When cubic InTaO3 in Fd-3m, No. 227 is calculated with DFT (r2SCAN), the formation energy is -2.4 eV atom⁻¹.

We ran DFT (r2SCAN) on tetragonal ScNi2GaAl4 in I4/mmm, No. 139 and found that its formation energy is -0.6 eV atom⁻¹.

When cubic ScZr in Pm-3m, No. 221 is calculated with DFT (r2SCAN), the formation energy is 0.2 eV atom⁻¹.

When orthorhombic Y3Tl5 in Cmcm, No. 63 is calculated with r2SCAN+rVV10, the formation energy is -0.4 eV atom⁻¹.

We ran r2SCAN+rVV10 on BiSbTeSe2 in P21/m and found that its formation energy is -0.3 eV atom⁻¹.

We ran rev-vdW-DF2 on monoclinic AlI4 in P2_1, No. 4 and found that its formation energy is -0.5 eV atom⁻¹.

When rhombohedral AgCdAl8 in R3m, No. 160 is calculated with DFT (PBEsol), the formation energy is 0.0 eV atom⁻¹.

When orthorhombic GeSb2 in Pnma, No. 62 is calculated with DFT (r2SCAN), the formation energy is 0.1 eV atom⁻¹.

When trigonal As2PTe3I3 in P31m, No. 157 is calculated with optB86b-vdW, the formation energy is -0.1 eV atom⁻¹.

When rhombohedral Th2COF2 in R3m, No. 160 is calculated with hybrid DFT (HSE06), the formation energy is -3.0 eV atom⁻¹.

We ran r2SCAN+rVV10 on rhombohedral Lu3In3SnTe7 in R3, No. 146 and found that its formation energy is -0.9 eV atom⁻¹.

When trigonal YbAl2C2 in P-3m1, No. 164 is calculated with DFT (r2SCAN), the formation energy is -0.4 eV atom⁻¹.

We ran rev-vdW-DF2 on rhombohedral Cs11Hg4Te4F11 in R3m, No. 160 and found that its formation energy is -2.0 eV atom⁻¹.

When γ-disodium tetrafluoroberyllate is calculated with r2SCAN+rVV10, the formation energy is -3.3 eV atom⁻¹.

We ran r2SCAN+rVV10 on KAlF4 in P4/mbm and found that its formation energy is -3.7 eV atom⁻¹.

We ran DFT (PBEsol) on Heusler Ru2TaGa and found that its formation energy is -0.6 eV atom⁻¹.